Calculated properties

rev-vdW-DF2 predicts that 4-layer WSe2 with AbA BaB AcA CaC stacking (sites lettered from the bottom, anions in capitals) (remark: not checked against measurements; sensitive to the choice of valence shells) has an interlayer binding energy E_b per interface of 22.87 meV/Å².